First-principles data

crystal	space group	theory	remark	result	measured
B2 Mg1 O4	C2	r²SCAN0	-	theoretical smallest direct band-gap energy E$_{g}$,dir 10.39 eV; D$_{calc}$ 3.40 g/cm³	-
In1 Na1 Te2	I4/mcm	HSE	-	theoretical smallest direct band-gap energy E$_{g}$,dir 1.59 eV; D$_{calc}$ 5.16 g/cm³; decomposition energy ΔE$_{d}$ (compound minus competing phases) 19 meV per atom	-
Se4 Sr1 Y2	C2/m	HSEsol	-	theoretical smallest direct band-gap energy E$_{g}$,dir 2.64 eV; D$_{calc}$ 4.62 g/cm³; decomposition energy ΔE$_{d}$ (compound minus competing phases) 16 meV per atom	Se4 Sr1 Y2 (CaFe2O4 type, Pnma): density = 5 g/cm³ (X-ray density)
H1 O2 Sc1	Pmn2$_{1}$	PBE0	-	theoretical smallest direct band-gap energy E$_{g}$,dir 7.22 eV; D$_{calc}$ 3.42 g/cm³; decomposition energy ΔE$_{d}$ (compound minus competing phases) 18 meV per atom	H1 O2 Sc1 (orthorhombic, Cmcm): density = 3020 kg/m³
Na2LiCuS2	Ibam	GGA-PBE	-	theoretical smallest direct band-gap energy E$_{g}$,dir 1.25 eV	-
Be1 Ge1 Na2 O4	Pc	HSE	-	theoretical smallest direct band-gap energy E$_{g}$,dir 5.85 eV	-
LiDyS2	R-3m	HSE	4f levels left out	theoretical smallest direct band-gap energy E$_{g}$,dir 3.88 eV	-
WTeSe	Cm	HSE	-	theoretical smallest direct band-gap energy E$_{g}$,dir 1.62 eV	-